Computed values

1. AsSeS (space group P21): r2SCAN meta-GGA (remark: signs depend on the cell's orientation) second-order non-linear optical coefficient d16 15.7 pm/V, second-order non-linear optical coefficient d14 -10.0 pm/V, second-order non-linear optical coefficient d23 5.20 pm/V, second-order non-linear optical coefficient d22 -1.91 pm/V
2. CuSnIrS4 (space group Imma), at T = 300 K: r2SCAN meta-GGA Λ_median of heat-carrying phonons 82 nm, median velocity of the phonons responsible for heat conduction 2.5 km/s, κ-weighted median phonon relaxation time 29 ps
3. Be2GeSiN4 (space group I-4): r2SCAN meta-GGA no 2.138, index of refraction for c-polarized light 2.155
4. CdI2-type MgI2 (space group P-3m1), holes: HSE06 with spin–orbit coupling Seebeck coefficient at 300 K and a carrier concentration of 1e+18 cm⁻³ 563 μV/K, Seebeck coefficient at 300 K and a carrier concentration of 1e+19 cm⁻³ 367 μV/K, Seebeck coefficient at 300 K and a carrier concentration of 1e+20 cm⁻³ 190 μV/K, Seebeck coefficient at 300 K and a carrier concentration of 1e+21 cm⁻³ 60 μV/K
5. AgBS2 (space group R3c): HSE06 hybrid DFT optical permittivity ε_opt 4.68, refractive index 2.16, linear birefringence 0.346, reflectance R (hν < Eg) 0.135, electronic polarizability volume 11.2 Å³ per formula unit
6. CaPS4 (space group P-1): r2SCAN+rVV10 (remark: without LO-TO splitting) ω_max(Γ) 626 cm^-1
7. LaCuGe2 (space group Cmcm): r2SCAN meta-GGA Drude plasma frequency 3.6 eV, ⟨v_F²⟩^(1/2) 0.60 ×10⁶ m/s, N(EF) for both spins 0.27 per eV per atom, λep 0.40, transport e-ph coupling strength (λtr) 0.41, median phonon energy weighted by α_tr²F(ω)/ω 11 meV
8. ZnNiO2 (space group R-3m), at T = 300 K: r2SCAN+U force from third-order IFCs as % of that from second-order IFCs at classical thermal displacements 19, percent 4-phonon contribution to τ⁻¹ of heat-carrying phonons 11, percent of lattice heat conduction due to interband phonon tunneling 3